Simulation summary

| Crystal | Case | Method | Remark | Result |
|---|---|---|---|---|
| organosilicate glass (SiCOH) with CH3/Si = 1 (Si22C22O33H66 model) | one CO molecule | r²SCAN+rVV10 | not checked against measurements; the glass is a bond-switching model | ΔE_sol (free gas → lowest-energy site, negative if exothermic, median over 5 cells) -0.25 eV; zero-point-corrected solution energy at the lowest-energy site (gas-phase reference, negative when bound, median over 5 cells) -0.22 eV |
| organosilicate glass (SiCOH) with two methyl groups to three Si (modelled as Si27C18O45H54) | one NH3 molecule | r²SCAN+rVV10 | not checked against measurements; the glass is a bond-switching model | ΔE_sol (free gas → lowest-energy site, negative if exothermic, median over 5 cells) -0.41 eV; zero-point-corrected solution energy at the lowest-energy site (gas-phase reference, negative when bound, median over 5 cells) -0.35 eV |
| hydrogenated amorphous carbon (a-C:H) with 36% H (modelled as C96H54) | one CO molecule | rev-vdW-DF2 on r²SCAN+rVV10 geometries | not checked against measurements; the glass is a bond-switching model; for the intact gas, which may also react with the glass | ΔE_sol (free gas → lowest-energy site, negative if exothermic, median over 5 cells) -0.31 eV |
| densified non-crystalline SiO2 | one Ar atom | r²SCAN on r²SCAN+rVV10 geometries | not checked against measurements; the glass is a bond-switching model | ΔE_sol (free gas → lowest-energy site, negative if exothermic, median over 5 cells) 0.29 eV |
| fluorosilicate glass (SiOF) with 7% F (modelled as Si36F8O68) | one H2O molecule | r²SCAN+rVV10 | not checked against measurements; the glass is a bond-switching model | ΔE_sol (free gas → lowest-energy site, negative if exothermic, median over 5 cells) -0.56 eV; zero-point-corrected solution energy at the lowest-energy site (gas-phase reference, negative when bound, median over 5 cells) -0.47 eV |
| P-doped amorphous SiO2 (PSG) with eight Si atoms for every P atom (simulation cell Si32P4O74) | one NH3 molecule | PBE0-D3(BJ) on r²SCAN+rVV10 geometries | not checked against measurements; the glass is a bond-switching model | ΔE_sol (free gas → lowest-energy site, negative if exothermic, median over 5 cells) -0.73 eV |
| amorphous SiO2 containing one OH for every six silicon atoms (simulated as Si36O75H6) | one HF molecule | PBE0-D3(BJ) on r²SCAN+rVV10 geometries | not checked against measurements; the glass is a bond-switching model | ΔE_sol (free gas → lowest-energy site, negative if exothermic, median over 5 cells) -0.61 eV |